[r2SCAN ΔSCF on r2SCAN+rVV10 geometries] β-Si3N4(0001) with 6.0 NH2 and 6.0 NH per nm², surface N atom (bonded to 2 H and Si, and to Hf of the adsorbate; donating an H bond to N; level with the adsorbate-free surface's top heavy atom) beside intact adsorbed Hf(OMe)4, coverage 0.67 per nm² (remark: its lab check passed, but had no case like this): N 1s XPS peak position on a binding-energy scale zeroed at the adsorbate-free surface's vacuum level and calibrated with one measured line = 402.46 eV, ΔBE(N 1s) vs. the substrate peak = 2.04 eV, initial-state term of ΔE_B(N 1s) relative to the substrate line = 1.32 eV, final-state contribution to the N 1s core-level shift relative to the substrate peak = 0.72 eV